Calculated properties

## monoclinic Cu3TiTa3O11 (Cc)
r2SCAN results
density ρ: 7.69 g cm⁻³
energy relative to competing phases: 58 meV atom⁻¹
energy of cohesion: 6.40 eV per atom

## (11-2)-oriented monoclinic Ti5VC4 surface (C2/m)
r2SCAN results
E_surf: 1.83 J/m²

## CsHgInSe3 (C2/c)
r2SCAN results
incompressibility: 25 GPa

## monoclinic Na4Bi2O (P2/m)
optB88-vdW results
formation energy from the elements: -0.78 eV per atom

## TlGa2I3 (P21/m)
HSE06, on the structure from r2SCAN+rVV10 results
electronic contribution to the relative permittivity at the HSE06 level: 7.44

## monoclinic BiAuO2 (P2_1/m)
r2SCAN results
electronic dielectric permittivity ε_el (r2SCAN meta-GGA): 6.70

## rhombohedral GeAs3 (R-3m), temperature: 300, bands: hse06, doping: 20
Boltzmann transport at a constant relaxation time (r2SCAN's bands fitted to HSE06's, with spin-orbit coupling) results
CRTA Seebeck coefficient α at an n-type carrier density of 10²⁰ cm⁻³ and 300 K: -21 μV K⁻¹
electron m*_cond at n = 10²⁰ cm⁻³ and 300 K: 0.37 mₑ
complexity factor (n-type, 10²⁰ carriers/cm³, 300 K): 4.9
CRTA Seebeck coefficient α at a p-type carrier density of 10²⁰ cm⁻³ and 300 K: -7 μV K⁻¹
conductivity effective mass at a hole concentration of 10²⁰ cm⁻³ and 300 K: 0.25 mₑ
N_v*K* for holes (p = 10²⁰ cm⁻³, T = 300 K): 2.1

## tetragonal Mg2CdAs2 (I4_1/acd), temperature: 600
Boltzmann equation in r2SCAN results
average phonon broadening relative to mode frequency at 600 K from the BTE with the r2SCAN functional: 6.72 %

## monoclinic ordered Cd0.5Zn0.5Sb0.5As0.5 (P2_1/c)
r2SCAN results
average volume per atom: 24.1 Å³/atom

## Sc3HgO (Pm-3m), spin-orbit: if heavy
the Boltzmann equation for a metal (on r2SCAN's electron-phonon coupling, with PBEsol's spin-orbit correction) results
electron-phonon resistivity ρ_e-ph at T = 300 K: 25.69 μΩ·cm
ρ_ph(300 K) along the best-conducting direction (r2SCAN, SOC-corrected where applicable): 25.69 μΩ·cm
ratio of worst-direction to best-direction resistivity in r2SCAN, after any SOC correction: 1.00
r2SCAN electron mean free path at 300 K, including any spin-orbit correction: 8.5 nm
Drude relaxation time at 300 K (r2SCAN, with any spin-orbit correction): 22.0 fs
r2SCAN resistivity of a square wire of width 8 nm at 300 K, including any spin-orbit correction: 41.5 μΩ·cm

## orthorhombic K3FeO4 (P2_12_12_1)
r2SCAN+U results
formation energy from the elements: -1.53 eV per atom

## orthorhombic Ga3AsS3 (Pmn2_1)
r2SCAN results
electronic dielectric permittivity ε_el (r2SCAN meta-GGA): 6.61

## HfSBr (R3m)
r2SCAN+rVV10 results
formation energy from the elements: -1.53 eV per atom

## tetragonal Ni4SiB (P4/nbm)
r2SCAN results
average volume per atom: 9.8 Å³/atom

## hexagonal TiWN2 (P6_3/mmc)
PBEsol results
total magnetic moment per atom: 0.00 μB per atom

## (110)-oriented chalcopyrite ZnSiAs2 surface
r2SCAN results
E_surf: 0.77 J/m²